At the DFT-r2SCAN level, an O vacancy (charge +1; the missing O was bonded to 3 Ga; nearest metals Ga at 1.8 Å, Ga at 2.0 Å, Ga at 2.4 Å, Ga at 2.8 Å and Zn at 3.4 Å) in amorphous phase of InGaZnO4 (3 K/ps quench) (remark: not checked against measurements; a learned potential made the glass; this form is never the stable one in HSE06) shows a standard deviation of the full EPR spectrum due to In, Ga and H hyperfine splittings of 58.6 mT, a residual In, Ga and H hyperfine-induced ESR width without the dominant nucleus (SD of the full spectrum about its centre) of 7.8 mT and a spin participation ratio (as a fraction of a cell of about 170 atoms) of 0.049.